{"formula": "InAlZnO4", "sg": "R3m", "xc": "DFT (PBEsol)", "formation energy from the elements [eV/atom]": -2.1}
{"formula": "RhAuPb4", "sg": "I422", "xc": "MACE-MPA-0 (machine-learned potential)", "mean atomic volume [A^3/atom]": 25}
{"formula": "Sb2SeTe2", "case": "sheet", "xc": "hybrid DFT (HSE06)", "computed band gap E_g [eV]": 1.0}
{"formula": "Cd3ZnTe4", "sg": "Cm", "case": "+1.5% isotropic strain within the (001) plane", "xc": "HSE06@PBE", "computed band gap E_g [eV]": 1.3}
{"formula": "LaIrSi3", "sg": "I4mm", "xc": "DFT (PBEsol)", "mean density of states in a window of roughly ±0.2 eV centred on E_F [states/eV per atom]": 0.297}
{"formula": "KYIrO4", "sg": "I4mm", "xc": "DFT (PBEsol)", "magnetization M [Bohr magnetons per atom]": 0.1}
{"formula": "MgSn3O4", "sg": "Amm2", "xc": "DFT (PBEsol)", "remark": "doubtful: the cells may differ in a second way, such as a distortion that only some of them made, so their differences needn't come from the stated change", "formation energy from the elements [eV/atom]": -1.6}
{"formula": "LaTaO4", "sg": "P-4m2", "case": "on the lattice of YTaO4", "xc": "DFT-LDA", "m_h* (harmonic average over directions) [m_0]": 1.110}
{"formula": "NaLuO2", "sg": "I4_1/amd", "case": "+1.5% isotropic strain within the (001) plane", "xc": "DFT (PBE)", "remark": "without LO-TO splitting", "highest optical phonon frequency at Γ [cm⁻¹]": 441}
{"formula": "HfTi3Si4", "sg": "Pmn2_1", "case": "-1.5% biaxial strain parallel to (001), zero out-of-plane strain", "xc": "DFT-LDA", "mean NN distance [Å]": 2.446, "minimum distance from Si to its nearest neighbors [Å]": 2.361, "largest Si–ligand distance in the first coordination shell [Å]": 2.852}
{"formula": "pyrochlore Gd2Mo2O7", "case": "-0.5% [001] uniaxial strain", "xc": "PET-OMat-S (machine-learned potential)", "energy relative to the unstrained structure [meV/atom]": 0.184, "σ (uniaxial, tension positive) [GPa]": -0.979}
{"formula": "W2SiGe", "sg": "Pmmm", "xc": "DFT (PBEsol)", "remark": "doubtful: it includes the strain energy of another functional's geometry", "formation energy from the elements [eV/atom]": 0.3}
{"formula": "ScBN2", "sg": "Pmn2_1", "xc": "MACE-MPA-0+D3(BJ) (machine-learned potential)", "formation energy from the elements [eV/atom]": -1.3}
{"formula": "rutile nickelous fluoride", "sg": "P4_2/mnm", "experimental value": "band gap 9.0 eV", "xc": "hybrid DFT (HSE06)", "computed band gap E_g [eV]": 6.0}
{"formula": "t-tellurium", "case": "+1.2% [1-100] uniaxial strain", "xc": "MACE-MPA-0+D3(BJ) (machine-learned potential)", "remark": "doubtful: it relaxed to a cell whose proportions differ from the given one's by over 8%", "lowest Γ-point phonon frequency excluding acoustic modes (imaginary reported as negative) [cm⁻¹]": 67.87}
{"formula": "PbTi2SnO6", "sg": "P4/mmm", "xc": "hybrid DFT (HSE06)", "computed minimum direct band gap [eV]": 2.265}
{"formula": "SrPtSb", "sg": "P-6m2", "case": "-0.75% isotropic strain within the (0001) plane", "xc": "PET-OMat-S (machine-learned potential)", "remark": "without LO-TO splitting", "highest optical phonon frequency at Γ [cm⁻¹]": 185}
{"formula": "CdZnTe2", "sg": "P3m1", "xc": "r2SCAN+D3(BJ)", "computed minimum direct band gap [eV]": 1.310}
{"formula": "W3Mo5N8", "sg": "P3m1", "xc": "DFT (PBE)", "computed band gap E_g [eV]": 0.0}
{"formula": "bcc elemental antimony", "experimental value": "Sb (trigonal, R-3m): bulk modulus 42 GPa", "xc": "vdW-DF", "bulk elastic modulus [GPa]": 46}
{"formula": "Eu2Au12As6P", "sg": "P-3", "xc": "PBE+U", "computed E_g sampled on the k-grid (possibly larger than the full-zone gap, set to 0 when less than 0.1 eV) [eV]": 0.00}
{"formula": "Cu9In2Sn", "sg": "P-3m1", "xc": "PET-OMat-S (machine-learned potential)", "mean atomic volume [A^3/atom]": 14}
{"formula": "AlGaBi2", "sg": "P3m1", "xc": "DFT (PBE)", "crystallographic density D_x [g/cc]": 6.396, "mean NN distance [Å]": 2.785, "lattice parameter a [Å]": 4.544, "lattice parameter c [Å]": 7.473, "mean Al-site bond distance (CN = 4) [Å]": 2.787}
{"formula": "W2SSe3", "sg": "P-3m1", "xc": "PBE+D3(BJ)", "mean atomic volume [A^3/atom]": 19}
{"formula": "SnWS2Se2", "sg": "P3m1", "xc": "optB88-vdW", "lowest Γ-point phonon frequency excluding acoustic modes (imaginary reported as negative) [cm⁻¹]": 22.17}
{"formula": "RbAsTe2", "sg": "P4/mbm", "xc": "PET-MAD-S 1.6 (machine-learned potential)", "polycrystalline shear modulus in the Voigt-Reuss-Hill approximation [GPa]": 7.55, "E_VRH [GPa]": 19.68, "elastic modulus C11 [GPa]": 20.14, "elastic modulus C12 [GPa]": 14.03, "elastic modulus C13 [GPa]": 7.67, "elastic modulus C33 [GPa]": 59.65}
{"formula": "FeCoB2", "sg": "I-4m2", "xc": "PET-OMat-S (machine-learned potential)", "mean atomic volume [A^3/atom]": 8}
{"formula": "Cd6S3Se2Te", "sg": "Cm", "xc": "Stillinger-Weber (force field)", "bulk elastic modulus [GPa]": 55}
{"formula": "SrInGe", "sg": "Pnma", "case": "+1% [100] uniaxial strain", "xc": "DFT (PBE)", "mean atomic volume [A^3/atom]": 29}
{"formula": "Cs2PtAuO6", "sg": "Fm-3m", "case": "at 15 GPa", "xc": "PET-OMat-S (machine-learned potential)", "mean atomic volume [A^3/atom]": 14}
{"formula": "SnGeSiS6", "sg": "Cc", "case": "at 3 gigapascals", "xc": "DFT (PBEsol)", "computed minimum direct band gap [eV]": 1.688}
{"formula": "AlB5N6", "sg": "P-6m2", "case": "at 1 gigapascals", "xc": "PBE+D3(BJ)", "lattice parameter a [Å]": 2.645, "lattice parameter c [Å]": 18.92, "crystallographic density D_x [g/cc]": 2.391, "mean NN distance [Å]": 1.527, "minimum distance from B to its nearest neighbors [Å]": 1.527, "largest B–ligand distance in the first coordination shell [Å]": 1.527}